- bilayer of GaSe-type Ga2SSe (Se-Ga-Ga-S from the bottom) on GaSe-type Ga2SSe (S-Ga-Ga-Se from the bottom) midway between AbbA BccB and AbbA CaaC stacking, bottom-up stacking notation, uppercase anions: rev-vdW-DF2 (remark: not checked against measurements; sensitive to the choice of valence shells) energy difference ΔE from the AbbA BccB stacking order 12.80 meV per unit cell, vertical distance between the nearest atomic planes of adjacent layers 3.355 angstrom
- bilayer of GaSe-type GaInTe2 (Te-Ga-In-Te from the bottom) in AbbA CaaC stacking, bottom-up stacking notation, uppercase anions: HSE06-D3(BJ) on r²SCAN+rVV10 geometries (remark: not checked against measurements; sensitive to the layer spacing, which this method didn't relax) energy difference ΔE from the AbbA BccB stacking order 9.01 meV per unit cell
- AbbA AbbA stacking of a parallel GaS bilayer, under +4% biaxial strain, stacking listed bottom to top, anions in uppercase: r²SCAN+rVV10 (remark: not checked against measurements) energy difference ΔE from the AbbA BccB stacking order 75.76 meV per unit cell, vertical distance between the nearest atomic planes of adjacent layers 3.863 angstrom
- a parallel bilayer of GaSe in AbbA AbbA stacking, at -2% biaxial strain, sites lettered from the bottom, anions in capitals: r²SCAN+rVV10 (remark: not checked against measurements) energy difference ΔE from the AbbA BccB stacking order 60.78 meV per unit cell, vertical distance between the nearest atomic planes of adjacent layers 3.945 angstrom